compound  space group  theory  energy of formation [eV/atom]
YNi2B2C  I4/mmm  r2SCAN  -0.56